formula	space group	case	method	remark	result
Mg₂Pt₆B	#123	-	r²SCAN	-	density of states within about 0.4 eV of the Fermi level 0.495 states/eV per atom
Ca10InHg5	Cm	middle pair	LDA	doubtful: it includes the strain energy of another functional's geometry	interaction energy of the pair (negative for attraction) -0.017 eV
PoSbBr	P3m1	sheet, 4 layers	r2SCAN+D3(BJ)	-	mean distance to the nearest neighbour 3.041 Å; height between the outermost atoms 23.30 Å; mean spacing of the layers 6.580 Å
Hf₃RhCu₂Al₃	#157	-	LDA	-	density of states within about 0.4 eV of the Fermi level 0.671 states/eV per atom